DFT results

When a stack of MoS2, WS2 and WS2 (bottom to top) in AbA BcB CbC stacking (registry given bottom first, anions in caps, strained to a shared lattice constant a) is calculated with rev-vdW-DF2 with spin-orbit coupling (remark: not checked against measurements), the share of the conduction band minimum on layer 2 from the bottom is 0.00 % and the share of the conduction band minimum on layer 3 from the bottom is 0.00 %.